ωB97X-D3(BJ) run on ligand-exchange pathway from RuH2Cl2 + AlH3 to RuH3Cl + AlH2Cl in the gas phase (remark: a species has a lower, rearranged form; a species is a high-lying singlet, not what would really form) finished: Ru–H internuclear separation for the new bond in the first-listed product = 1.52 Å, first-product Mayer bond order for the newly created Ru–H bond = 0.82, Hirshfeld atomic charge of ruthenium in product 1 = 0.36 e